First-principles data

- low-k organosilicate glass (SiCOH) with a 2:3 CH3:Si ratio (Si₂₇C₁₈O₄₅H₅₄ supercell), one HF molecule, transition-state geometry, bottleneck of one simulation cell, centered 2.19 Å from the nearest atom of the unperturbed host, shortest guest–host contact 1.87 Å (H···H): r²SCAN+rVV10 (remark: the glass is a bond-switching model; a lower path may be missing) harmonic wavenumber of the guest with the glass held still (highest mode) 3960 cm-1, harmonic wavenumber of the guest with the glass held still (2nd highest mode) 310 cm-1, harmonic wavenumber of the guest with the glass held still (3rd highest mode) 130 cm-1, harmonic wavenumber of the guest with the glass held still (4th highest mode) 90 cm-1, harmonic wavenumber of the guest with the glass held still (5th highest mode) 60 cm-1
- a-C:H network whose H atomic fraction is 36% (represented by C₉₆H₅₄), one N2 molecule, most favorable site in one cell, center to nearest glass atom 2.86 Å before insertion, shortest contact after insertion 2.62 Å for N–H, no thermal motion: r²SCAN+rVV10 (remark: the glass is a bond-switching model; for the intact gas, which may also react with the glass) harmonic wavenumber of the guest with the glass held still (highest mode) 2480 cm-1, harmonic wavenumber of the guest with the glass held still (2nd highest mode) 90 cm-1, harmonic wavenumber of the guest with the glass held still (3rd highest mode) 80 cm-1, harmonic wavenumber of the guest with the glass held still (4th highest mode) 70 cm-1, harmonic wavenumber of the guest with the glass held still (5th highest mode) 50 cm-1, harmonic wavenumber of the guest with the glass held still (6th highest mode) 30 cm-1
- compacted amorphous SiO₂, one Xe atom, most favorable site in one cell, center to nearest glass atom 2.95 Å before insertion, shortest contact after insertion 3.15 Å for Xe–O, no thermal motion: r²SCAN+rVV10 (remark: the glass is a bond-switching model) harmonic wavenumber of the guest with the glass held still (highest mode) 90 cm-1, harmonic wavenumber of the guest with the glass held still (2nd highest mode) 70 cm-1, harmonic wavenumber of the guest with the glass held still (3rd highest mode) 60 cm-1
- hydrogenated amorphous silicon nitride (SiN:H) with 20% H (modelled as Si44N62H26), one Xe atom, at one cell's bottleneck, in a ring of 9 Si and 9 N atoms, centred 1.68 Å from the nearest atom of the undisturbed glass, closest contact Xe to H 2.42 Å, at the transition state: r²SCAN+rVV10 (remark: the glass is a bond-switching model) harmonic wavenumber of the guest with the glass held still (highest mode) 160 cm-1, harmonic wavenumber of the guest with the glass held still (2nd highest mode) 130 cm-1
- Si₄₀C₄₄H₆₀ model of a-SiC:H at 42 at% H, one CH4 molecule, most stable site in a single supercell, center 2.2 Å from the nearest unperturbed host atom, shortest guest–host distance d(H–H) = 1.89 Å, static: r²SCAN+rVV10 (remark: the glass is a bond-switching model) harmonic wavenumber of the guest with the glass held still (13th highest mode) 230 cm-1, harmonic wavenumber of the guest with the glass held still (14th highest mode) 150 cm-1, harmonic wavenumber of the guest with the glass held still (15th highest mode) 120 cm-1
- hydrogenated amorphous silicon carbonitride (a-SiCN:H, 39 at.% H, Si₃₆N₂₂C₂₈H₅₄ cell), one HCl molecule, transition structure at the bottleneck site of one cell, centred 1.73 Å from the nearest atom of the original gas-free glass, encircled by 13 Si, 10 C and 3 N ring atoms, nearest contact hydrogen to hydrogen at 1.98 Å: r²SCAN+rVV10 (remark: the glass is a bond-switching model; for the intact gas, which may also react with the glass) harmonic wavenumber of the guest with the glass held still (highest mode) 2810 cm-1, harmonic wavenumber of the guest with the glass held still (2nd highest mode) 450 cm-1, harmonic wavenumber of the guest with the glass held still (3rd highest mode) 310 cm-1, harmonic wavenumber of the guest with the glass held still (4th highest mode) 200 cm-1, harmonic wavenumber of the guest with the glass held still (5th highest mode) 150 cm-1
- hydrogenated amorphous silicon, with 10% H (modelled as H12Si108), one CH4 molecule, at one cell's lowest site, centred 2.51 Å from the nearest atom of the undisturbed glass, closest contact H to H 2.25 Å, at rest: r²SCAN+rVV10 (remark: a learned potential made the glass) harmonic wavenumber of the guest with the glass held still (13th highest mode) 180 cm-1, harmonic wavenumber of the guest with the glass held still (14th highest mode) 130 cm-1
- fluorinated silica glass (SiOF) at 7 at.% F (simulated as Si₃₆F₈O₆₈), one Ne atom, saddle point at a single cell's diffusion bottleneck, in an Si8O8 ring, centered 2.38 Å from the closest atom of the guest-free glass, closest contact d(Ne–O) = 2.58 Å: r²SCAN+rVV10 (remark: the glass is a bond-switching model) harmonic wavenumber of the guest with the glass held still (highest mode) 210 cm-1, harmonic wavenumber of the guest with the glass held still (2nd highest mode) 80 cm-1
- Si₃₆O₇₅H₆ model of amorphous SiO₂ with a 1:6 OH-to-Si ratio, one Ar atom, most favorable site in one cell, center to nearest glass atom 3.19 Å before insertion, shortest contact after insertion 3.23 Å for Ar–O, no thermal motion: r²SCAN+rVV10 (remark: the glass is a bond-switching model) harmonic wavenumber of the guest with the glass held still (highest mode) 100 cm-1, harmonic wavenumber of the guest with the glass held still (2nd highest mode) 80 cm-1, harmonic wavenumber of the guest with the glass held still (3rd highest mode) 30 cm-1
- amorphous SiOCN with 11% H (modelled as Si40O40N18C10H14), one CH4 molecule, at one cell's bottleneck, in a ring of 9 Si, 2 C, 4 N and 3 O atoms, centred 1.66 Å from the nearest atom of the undisturbed glass, closest contact H to H 1.79 Å, at the transition state: r²SCAN+rVV10 (remark: the glass is a bond-switching model) harmonic wavenumber of the guest with the glass held still (7th highest mode) 1360 cm-1, harmonic wavenumber of the guest with the glass held still (8th highest mode) 1330 cm-1, harmonic wavenumber of the guest with the glass held still (9th highest mode) 1290 cm-1, harmonic wavenumber of the guest with the glass held still (10th highest mode) 570 cm-1, harmonic wavenumber of the guest with the glass held still (11th highest mode) 500 cm-1, harmonic wavenumber of the guest with the glass held still (12th highest mode) 400 cm-1
- a-Ga₂O₃, one H2 molecule, most favorable site in one cell, center to nearest glass atom 2.35 Å before insertion, shortest contact after insertion 2.37 Å for H–Ga, no thermal motion: r²SCAN+rVV10 (remark: a learned potential made the glass; bonds of the glass change; for the intact gas, which may also react with the glass) harmonic wavenumber of the guest with the glass held still (highest mode) 4300 cm-1, harmonic wavenumber of the guest with the glass held still (2nd highest mode) 690 cm-1, harmonic wavenumber of the guest with the glass held still (3rd highest mode) 580 cm-1, harmonic wavenumber of the guest with the glass held still (4th highest mode) 510 cm-1, harmonic wavenumber of the guest with the glass held still (5th highest mode) 380 cm-1, harmonic wavenumber of the guest with the glass held still (6th highest mode) 270 cm-1
- borophosphosilicate glass with a 3:2:14 molar ratio of boron to phosphorus to silicon (model composition Si₂₈B₆P₄O₇₅), one H2 molecule, transition state at the bottleneck of one simulation cell, in a ring of 5 Si, 1 B, 1 P and 7 O atoms, centered 2.1 Å from the nearest atom of the unperturbed glass, shortest contact H–O 2.38 Å: r²SCAN+rVV10 (remark: the glass is a bond-switching model) harmonic wavenumber of the guest with the glass held still (highest mode) 4430 cm-1, harmonic wavenumber of the guest with the glass held still (2nd highest mode) 640 cm-1, harmonic wavenumber of the guest with the glass held still (3rd highest mode) 490 cm-1, harmonic wavenumber of the guest with the glass held still (4th highest mode) 370 cm-1, harmonic wavenumber of the guest with the glass held still (5th highest mode) 240 cm-1
- amorphous organosilicate dielectric (SiCOH) averaging 0.33 methyl groups per silicon atom (simulated as Si₃₀C₁₀O₅₅H₃₀), one N2 molecule, most favorable site in one cell, center to nearest glass atom 2.81 Å before insertion, shortest contact after insertion 2.88 Å for N–H, no thermal motion: r²SCAN+rVV10 (remark: the glass is a bond-switching model) harmonic wavenumber of the guest with the glass held still (highest mode) 2490 cm-1, harmonic wavenumber of the guest with the glass held still (2nd highest mode) 100 cm-1, harmonic wavenumber of the guest with the glass held still (3rd highest mode) 80 cm-1, harmonic wavenumber of the guest with the glass held still (4th highest mode) 70 cm-1, harmonic wavenumber of the guest with the glass held still (5th highest mode) 50 cm-1
- H-free a-SiO_xC_y with 9 at.% C (cell composition Si₄₂C₁₀O₆₄), one CO2 molecule, most favorable site in one cell, center to nearest glass atom 2.86 Å before insertion, shortest contact after insertion 2.86 Å for C–O, no thermal motion: r²SCAN+rVV10 (remark: the glass is a bond-switching model; for the intact gas, which may also react with the glass) harmonic wavenumber of the guest with the glass held still (7th highest mode) 80 cm-1, harmonic wavenumber of the guest with the glass held still (8th highest mode) 70 cm-1, harmonic wavenumber of the guest with the glass held still (9th highest mode) 50 cm-1
- OSG (SiCOH) with a Si-CH₂-Si to Si-O-Si ratio of 1:3 (Si₃₂C₁₆O₄₈H₃₂ cell), one CO2 molecule, at one cell's bottleneck, in a ring of 7 Si and 7 O atoms, centred 2.45 Å from the nearest atom of the undisturbed glass, closest contact O to H 2.58 Å, at the transition state: r²SCAN+rVV10 (remark: the glass is a bond-switching model) harmonic wavenumber of the guest with the glass held still (7th highest mode) 140 cm-1, harmonic wavenumber of the guest with the glass held still (8th highest mode) 110 cm-1
- amorphous SiBCN with 8% H (modelled as Si28B24N54C8H10), one H2 molecule, at one cell's bottleneck, in a ring of 5 Si, 2 B and 7 N atoms, centred 1.68 Å from the nearest atom of the undisturbed glass, closest contact H to H 1.81 Å, at the transition state: r²SCAN+rVV10 (remark: the glass is a bond-switching model; for the intact gas, which may also react with the glass) harmonic wavenumber of the guest with the glass held still (highest mode) 4420 cm-1, harmonic wavenumber of the guest with the glass held still (2nd highest mode) 700 cm-1, harmonic wavenumber of the guest with the glass held still (3rd highest mode) 510 cm-1, harmonic wavenumber of the guest with the glass held still (4th highest mode) 430 cm-1, harmonic wavenumber of the guest with the glass held still (5th highest mode) 300 cm-1